{"formula": "Ta4PtP", "sg": "P4/mcc", "case": "(211) surface", "xc": "r2SCAN", "work function [eV]": 4.39}
{"formula": "U2Mo2C3", "sg": "C2/m", "case": "(201) surface", "xc": "PBEsol", "work function [eV]": 3.81}
{"formula": "Sc2Ti2MoIn", "sg": "P4/mmm, No. 123", "case": "(110) face", "xc": "PBEsol", "work function [eV]": 4.04}
{"formula": "Pd4CdSi3", "sg": "Pmn21, No. 31", "case": "(110) face", "xc": "r2SCAN", "work function [eV]": 4.68}
{"formula": "Sc2HfAu6", "sg": "I4/mmm, No. 139", "case": "(112) face", "xc": "PBEsol", "work function [eV]": 4.11}
{"formula": "TaB", "sg": "Cmcm, No. 63", "case": "(041) face", "xc": "r2SCAN", "work function [eV]": 4.65, "observed": "TaB (Cmcm): work function = 2.89 eV"}
{"formula": "MgHg2", "sg": "I4/mmm, No. 139", "case": "(211) face", "xc": "r2SCAN", "work function [eV]": 4.02}
{"formula": "SrCaF", "sg": "P4/nmm, No. 129", "case": "(203) face", "xc": "r2SCAN", "work function [eV]": 2.72}
{"formula": "Sc6AsSe5", "sg": "C2/m, No. 12", "case": "(131) face", "xc": "r2SCAN", "work function [eV]": 3.07}
{"formula": "Zr4CN", "sg": "I41md, No. 109", "case": "(100) face", "xc": "r2SCAN", "work function [eV]": 3.30}
{"formula": "SbTe", "sg": "Fm-3m, No. 225", "case": "(100) face", "xc": "r2SCAN+rVV10", "work function [eV]": 4.32}
{"formula": "shandite-type Pd3Pb2S2", "case": "(01-15) face", "xc": "r2SCAN", "work function [eV]": 4.51}
{"formula": "BaSrF", "sg": "P4/nmm, No. 129", "case": "(102) face", "xc": "r2SCAN", "work function [eV]": 2.47}
{"formula": "PrHg6", "sg": "P4/mmm, No. 123", "case": "(112) face", "xc": "r2SCAN", "work function [eV]": 3.80}
{"formula": "Si27As4", "sg": "I-43m, No. 217", "case": "(100) face", "xc": "r2SCAN", "work function [eV]": 4.80}
{"formula": "La3Co8", "sg": "Im-3m", "case": "(310) surface", "xc": "r2SCAN", "work function [eV]": 2.72}
{"formula": "BiReO4", "sg": "Cmcm, No. 63", "case": "(111) face", "xc": "r2SCAN", "work function [eV]": 4.50}
{"formula": "VTc4Si3", "sg": "I4/mcm", "case": "(110) surface", "xc": "r2SCAN", "work function [eV]": 4.86}
{"formula": "BiTe", "sg": "Fm-3m, No. 225", "case": "(211) face", "xc": "r2SCAN+rVV10", "work function [eV]": 4.27}
{"formula": "Mo2SiAs", "sg": "P-6m2", "case": "(11-22) surface", "xc": "r2SCAN", "work function [eV]": 4.39}
{"formula": "LaScSb2", "sg": "R-3m", "case": "(10-14) surface", "xc": "r2SCAN", "work function [eV]": 4.02}
{"formula": "Hf6O", "sg": "P-31c, No. 163", "case": "(0001) face", "xc": "r2SCAN", "work function [eV]": 4.19}
{"formula": "NdAg2Ge2", "sg": "I4/mmm, No. 139", "case": "(114) face", "xc": "r2SCAN", "work function [eV]": 3.88}
{"formula": "ZrCdTl6", "sg": "P4/mmm, No. 123", "case": "(112) face", "xc": "r2SCAN", "work function [eV]": 3.85}
{"formula": "FeGa3", "sg": "P42/mnm, No. 136", "case": "(111) face, no spin", "xc": "r2SCAN", "work function [eV]": 4.32}
{"formula": "TaNb2B2", "sg": "P4/mbm", "case": "(201) surface", "xc": "r2SCAN", "work function [eV]": 4.31}
{"formula": "In4Bi3", "sg": "P21/m, No. 11", "case": "(102) face", "xc": "r2SCAN+rVV10", "work function [eV]": 4.10}
{"formula": "BaPd3Sb4", "sg": "Cmcm, No. 63", "case": "(110) face", "xc": "r2SCAN", "work function [eV]": 3.90}
{"formula": "hexagonal U2Mo", "case": "(10-12) face", "xc": "r2SCAN+rVV10", "work function [eV]": 3.88}
{"formula": "Zr", "sg": "R-3m, No. 166", "case": "(01-12) face", "xc": "r2SCAN+D4", "work function [eV]": 3.92, "observed": "Zr (P63/mmc): work function = 4.05 eV (thermionic)"}
{"formula": "YSi2", "sg": "P6/mmm", "case": "(10-11) surface", "xc": "r2SCAN", "work function [eV]": 4.07, "observed": "YSi2 (phase not stated): work function = 3.48 eV (thermionic emission)"}
{"formula": "Ga2S", "sg": "P63/mmc, No. 194", "case": "(10-12) face", "xc": "r2SCAN+rVV10", "work function [eV]": 4.39}